Computed values

NaTlSr2Br6 (space group R3)
functional: r2SCAN+rVV10
Tl 6s electron count per atom (filled states): 2.0
centre of gravity of the occupied Tl 6s states with respect to the top of the valence band: -3.20 eV
Tl 6p electron count per atom (filled states): 0.8
Br 4p electron count per atom (filled states): 5.7
centre of gravity of the occupied Br 4p states with respect to the top of the valence band: -1.51 eV